Calculations on the F-Sc pair (F$_\text{O}$–Sc$_\text{Hf}$) in ordered Hf$_{0.5}$Zr$_{0.5}$O$_2$ (Pc, monoclinic) (atomically ordered alloy, global-minimum geometry for each charge state q) with HSE06 (remark: the supercell may bias an open shell's anisotropy; its two charges lie on unlike sites or axes; it may have changed its form; a charge isn't stable at this strain; not checked against measurements) yield a defect level E(-1/-2) − E$_v$, (001) biaxial strain of -2% of 5.370 eV. With HSE06, we obtain for the Hf-O pair (Hf$_\text{Ga}$–O$_\text{i}$) in β-Ga$_2$O$_3$ (C2/m, monoclinic) (global-minimum configuration found for each charge state) (remark: it may have changed its form; not checked against measurements) a defect level E(+1/-1) − E$_v$, (001) biaxial strain of -2% of 2.487 eV. Calculations on B on Si's site next to O on N's site in Si2N2O (Cmc21) (in its lowest form at each charge) with HSE06 (remark: the pair may not be bound; it may have changed its form; not checked against measurements) yield a defect level E(0/-2) − E$_v$, (001) biaxial strain of -2% of 5.938 eV.